formula & symmetry & case & theory & remark & result \\
\hline
cubic CGaSc$_{3}$ & Pm$\bar{3}$m & - & PBE+rVV10L & - & longitudinal speed of sound in a polycrystal 7.402 km/s; transverse speed of sound in a polycrystal 4.674 km/s; elastic Debye temperature 585.9 K \\
monoclinic Al$_{3}$Ga$_{2}$N$_{8}$Y$_{3}$ & Pm & - & AM05 & doubtful: it includes the strain energy of another functional's geometry & formation energy -1.05 eV/atom \\
cubic Hf$_{2}$O$_{6}$PbSr & Fm$\bar{3}$m & - & MACE-MPA-0 (machine-learned potential) & - & longitudinal speed of sound in a polycrystal 5.816 km/s; transverse speed of sound in a polycrystal 3.262 km/s; elastic Debye temperature 445.3 K \\
orthorhombic AsIn$_{3}$PSb & Imm2 & - & PBEsol0 & - & calculated band gap 1.00 eV \\
tetragonal AlC$_{2}$Mn$_{6}$Zn & P4/mmm & - & PBEsol & - & volume 10.8 Å³/atom \\
cubic CoCrSiZn & F$\bar{4}$3m & at 6 gigapascals & PBE & - & net magnetic moment 0.75 μB/atom \\
AgAlAs₂P₂ & C2, No. 5 & at 1 gigapascals & PBEsol & - & volume 20.0 Å³/atom \\
hexagonal Si$_{2}$TaTi & P$\bar{6}$m2 & -1.2% [001] uniaxial strain & PBEsol & without LO-TO splitting & highest zone-center phonon frequency 416 cm-1 \\